Calculations on TiO2:Al (rutile, 2 Al_Ti + 1 V_O in 8 f.u.) (lowest-energy arrangement considered, +1% biaxial epitaxial strain, (001) film, space group Cm, No. 8) with r²SCAN+rVV10 (remark: not checked against measurements) yield an effective number of neighbours coordinating titanium of 5.3, a maximum displacement of titanium atoms from their ideal sites of 0.45 angstrom and a maximum displacement of oxygen atoms from their ideal sites of 0.28 angstrom. With LAK on r²SCAN geometries, we obtain for an O atom (bonded to 4 Zn; 2.87 Å from the defect) at an O vacancy holding two H (charge 0; as two H on metals; the missing O was bonded to 2 Ga and 2 Zn; nearest metals Ga at 1.9 Å, Zn at 2.3 Å, Zn at 2.7 Å, Zn at 3.0 Å and Ga at 3.0 Å) in amorphous Ga-Zn-O with Ga:Zn = 1:1 (remark: such values missed their lab check; a learned potential made the glass; the sign means little, as η is near 1) a NQCC C_Q for ¹⁷O of 1.28 MHz. Calculations on the recoil ejection of N from the surface of rearranged form of bare β-Si3N4(0001) (kick 25° from the outward normal at a random open azimuth to the N atom, which has 2 N-Si bonds to the surface and is outermost, 1.50 nm² cell at 0 K, one trajectory after a recoil of 9.981 eV) with r²SCAN molecular dynamics yield a ΔE_pot at 5.5 fs of 1.53 eV, a ΔE_pot at 10.93 fs of 4.23 eV, a ΔE_pot at 19.22 fs of 6.05 eV, a ΔE_pot at 32.82 fs of 7.21 eV and a ΔE_pot at 53.47 fs of 7.99 eV. With binary-encounter-Bethe (BEB) theory on Hartree-Fock orbitals with an ωB97M-V threshold, we obtain for gaseous AlMe(Me-amd) (name: (N,N'-dimethylacetamidinato)(methyl)aluminium) (remark: not checked against measurements) a total cross section for ionization by electron impact at 8 eV of 0.851 Å², a total cross section for ionization by electron impact at 10 eV of 1.59 Å², a total cross section for ionization by electron impact at 12 eV of 2.50 Å², a total cross section for ionization by electron impact at 15 eV of 4.21 Å², a total cross section for ionization by electron impact at 20 eV of 8.26 Å² and a total cross section for ionization by electron impact at 30 eV of 14.3 Å². Calculations on a gain peak (mostly the rock of CH3 bonded to N) in the infrared difference spectrum (after less before, reacting groups only, field normal to the surface, 20 cm-1 line width) of the step O-H* + SiMe2(NMe2)2 → O-SiMe2(NMe2)* + HNMe2 on (101) surface of α-cristobalite SiO2 with 4.9 Q³ silanols/nm² (cell covering 1.6 square nanometres) with r²SCAN+rVV10 (remark: not checked against measurements; the product may have lower forms) yield a ΔIIR gained per cell (equal-height single line) of 5.1 km/mol. With LAK + Boltzmann transport, we obtain for Al-terminated θ-CuAl2(110) roughened by 0.25 monolayer of its own atoms on random lattice sites (mean of 2 samples, cut with its top layer 1.35 Å above the next (Al) layer, termination variant 1, 163 Å² surface cell) (remark: the same calculation in r2SCAN missed its lab check on pure metals) a surface diffuseness 1 − p (0 = fully specular) of 0.840, a surface-scattering contribution to the resistivity–thickness product per surface, thick-film limit, averaged over current directions of 11.29 μΩ cm nm, a one surface's contribution to (ρ − ρ0)d in a thick film with current along [001] of 10.50 μΩ cm nm and a one surface's contribution to (ρ − ρ0)d in a thick film with current along [1-10] of 12.08 μΩ cm nm. With r²SCAN+rVV10, we obtain for one W atom on free-standing monolayer 1H-MoS2 with one S vacancy in the upper face, at 2% biaxial tension (where it lands from below) (remark: this method missed its lab check) a z coordinate relative to the sheet's mid-plane of -1.57 angstrom. Calculations on the band of the bend of NH bonded to Hf and Si (mixed with the wag of NH2 bonded to Si; the lower in wavenumber of 2 such; one mode per cell) at the reacting site after the step N-H* + HfCl4 → N-HfCl3* + HCl on NH2/H-terminated Si(100)-(2×1) (one of each per dimer, all NH2 on the same side of the dimer row) (cell covering 1.2 square nanometres) with r²SCAN+rVV10 (remark: the product may have lower forms) yield a portion of the band attributable to the stated motion of 64 %. With r²SCAN+rVV10, we obtain for the ligand transfer F* + SiCl4 → Cl* + SiFCl3, which hands Cl to the added Zr atom (originally bonded to 6 F) on β-ZrF4(100) with one added ZrF4 unit (1.54 nm² cell) (remark: this method missed its lab check on barriers) an intrinsic activation energy (relative to the adsorbed reactant) of 0.63 eV, an energy of the TS referenced to the separated reactants of 0.17 eV, a reverse barrier from the adsorbed products of 0.93 eV and a largest cumulative energy rise from any state to a later one on the reaction and desorption pathway of 0.63 eV. With a collision-limit estimate on PBE0-D3(BJ), we obtain for the gas-phase reaction HfCl2 → HfCl + Cl (remark: not checked against measurements; spin-orbit coupling is treated only roughly) a log10 of an upper bound on the high-pressure rate constant in s⁻¹ at 200 °C of -41.2, a log10 of an upper bound on the high-pressure rate constant in s⁻¹ at 300 °C of -31.2 and a log10 of an upper bound on the high-pressure rate constant in s⁻¹ at 400 °C of -24.2. With scalar-relativistic r²SCAN, we obtain for the copper–xenon neutral-atom pair in isolation (most stable electronic state found, plus sign indicates excess positive charge on the Xe side) an electric dipole moment μ(r = 1.3 Å) of 2.65 D, an electric dipole moment μ(r = 1.4 Å) of 2.75 D, an electric dipole moment μ(r = 1.5 Å) of 2.85 D, an electric dipole moment μ(r = 1.6 Å) of 2.95 D, an electric dipole moment μ(r = 1.8 Å) of 3.12 D and an electric dipole moment μ(r = 2 Å) of 3.18 D. With DFT (r2SCAN), we obtain for S substituting for Al at the metastable form of the coincidence interface of IrAl(110) with O-terminated α-quartz SiO2(0001) (most open Al site, solute density 1/1.27 nm⁻², coincidence cell 10:6, twist 0°, ε(SiO2) = 1.4%, -0.6%) (remark: not checked against measurements; an idealized interface, with no sites tried inside the SiO2; the partner has distorted; the clean interface may be only metastable; the host has moments that may be an artifact; the solute relaxes over 1 Å off that site) a ΔE_seg from a substitutional site in bulk IrAl (negative = attractive) of -2.90 eV. With transition-state theory on optB88-vdW//r²SCAN+rVV10, we obtain for the reaction Hf(NMe2)4 → C8H23HfN4* + H* (by C-H scission; Hf(NMe2)4 = tetrakis(dimethylamido)hafnium) at a full inhibitor layer of chlorotrimethylsilane (bound by SiMe3Cl → SiC3H8Cl* + ½ H2; 1.9 per nm²), less one molecule per cell, on bare Ru(0001) (1.57 nm² cell, gas at 10 Pa) (remark: not checked against measurements; the inhibitors move aside, over an unknown barrier; the reference layer relaxed to a lower form; with estimated vibrations) a log10 of net reaction events per site per second at 150 °C, disregarding competing reactions of 4.1, a log10 of net reaction events per site per second at 250 °C, disregarding competing reactions of 4.1 and a log10 of net reaction events per site per second at 350 °C, disregarding competing reactions of 4.0. Calculations on I substituting for Te in free-standing monolayer 2H-MoTe2 with dielectric-dependent range-separated hybrid r²SCAN yield a lowest-energy charge state for a mid-gap Fermi level of 1 e, a most positive stable charge state of 1 e and a minimum stable charge state of -1 e. With DFT (r2SCAN), we obtain for interstitial O in amorphous In-Ga-Zn oxide (In:Ga:Zn = 4:1:1) (at a site where it rests at charge 0 as a peroxide ion, with O bonded to In at 2.12 Å, In at 2.29 Å, and O bonded to Ga at 2.07 Å, In at 2.17 Å, In at 2.49 Å, Fermi level at the conduction band minimum, against ½O2) (remark: a learned potential made the glass; not checked against measurements, and a related check on crystals missed; a single hole may be bound too weakly; one site in one model) an E_form, charge state -1 of 0.06 eV. With PBEsol + Landauer transport, we obtain for Co substituting for Si at the Σ11 (113)[1-10] symmetric tilt grain boundary in fluorite CoSi2 (number of solute atoms per unit GB area = 2.13 nm⁻²) (remark: the same calculation in r2SCAN missed its lab check on pure metals' clean boundaries; what a magnetic solute adds depends strongly on the functional; the functionals differ on the solute's moment; may not be converged; its magnetic state is unsure) a RA of the spin-up channel alone of 3.00 fΩ m² and a specific resistance of the spin-down channel of 3.00 fΩ m². With ωB97M-V//ωB97X-D3(BJ), we obtain for ReOF3⁻ formation by electron attachment to gas-phase ReOF4 with loss of a neutral fluorine atom (remark: not checked against measurements) a thermochemical threshold Eth(0 K) of 1.60 eV. Calculations on an O atom (bonded to H and C; donating an H bond to O) of intact adsorbed acetylacetone (enol) on amorphous HfO2 with 6.7 OH per nm² (coverage 0.84 per nm²) with HSE06 ΔSCF on r²SCAN+rVV10 geometries (remark: not checked against measurements; one small patch, and a learned potential made the glass) yield a core-level O 1s binding-energy shift (relative to O bonded to H and C in gaseous Hacac) of -0.08 eV. With LAK on r²SCAN geometries, we obtain for an In atom (bonded to 4 O at 2.00 to 2.11 Å) (the higher in coupling of 2 such) in amorphous InGaZnO_x (In/Ga/Zn molar ratio 2/1/2) (defect-free, melt-quenched sample 1) (remark: such values missed their lab check, which had only other elements; a learned potential made the glass) a QCC C_Q for In-115 of -187 MHz. With hybrid DFT (HSE06), we obtain for a Zn dopant on a Si site (Zn_Si) in 4H-SiC (4H polytype, charge +1, spin 3/2, on the hexagonal site of Si, about C3v symmetry, nucleus: C with 4 Si at 1.88 to 1.90 Å, 2.95 Å from the atom with the most spin, mean of 3 alike) a ¹³C hyperfine A-tensor eigenvalue closest to zero of 1.08 MHz, a ¹³C hyperfine tensor eigenvalue with the second-largest absolute value of 1.18 MHz, a ¹³C hyperfine tensor eigenvalue with the largest absolute value of 6.10 MHz and a core polarisation term of the ¹³C isotropic HFCC of -1.84 MHz. Calculations on *PH3 → *PH2 + *H over Rh(211) with harmonic transition-state theory on r²SCAN+rVV10//rev-vdW-DF2 (remark: the same calculation in rev-vdW-DF2 missed its lab check on barriers; the saddle is mainly another motion than the bond's breaking; the slab's lower magnetic state isn't used) yield a lg(k_fwd/s⁻¹) at 200 °C of 12.2, a lg(k_fwd/s⁻¹) at 300 °C of 12.2, a lg(k_fwd/s⁻¹) at 400 °C of 12.2, a log10 kb (s⁻¹ per site, unit coverages) at 300 °C of 2.8 and a log10 of the probability of reaction per surface impingement from the gas at 300 °C of 0.0. With DFT-PBEsol, we obtain for a Mn-vacancy complex (Mn_Mo–V_Mo) in Mo (most stable configuration on the diffusion path) a solute local moment of 2.0 μB and a change in total magnetic moment due to the defect of 1.8 μB. With optB86b-vdW on r²SCAN geometries, we obtain for Ta migration by the interstitial mechanism in W2N (I41/amd) (remark: not checked against measurements; the host's order may not be its lowest) an energy of the true interstitial relative to the lowest-energy configuration, in which it occupies a host site of 1.10 eV. Calculations on gaseous AlMe3⁻ (doublet, anion of: trimethylaluminium (TMA)) with ωB97X-D3(BJ) (remark: the ion is at best metastable) yield a center–ligand internuclear distance R(Al–C) of 2.013 angstrom and an angle between two Al–C bonds of 110 degrees.